Simulation summary

We ran r2SCAN on IrAl2 intermetallic (Cmcm, orthorhombic) and found that its ρλ figure of merit along the worst transport axis is 62.4 ×10⁻¹⁶ Ω m².

We ran r2SCAN+rVV10 on C9H12O5 (P-1, triclinic) and found that its elastic shear modulus is 7.2 GPa, its elastic modulus is 18.6 GPa, its Poisson's ratio is 0.29, its crystallographic density Dx is 1.58 g/cm3, its B is 14.2 GPa and its elastic anisotropy index Aᵁ is 1.5.

When the titanium palladium carbide Ti2PdC (R-3m, rhombohedral) is calculated with r2SCAN, the shortest Ti–C bond length is 2.11 angstrom and the shortest Ti–Pd bond length is 2.77 angstrom.

We ran r2SCAN on Pt6InSn intermetallic (P4/mmm, tetragonal) and found that its compression modulus is 222 GPa.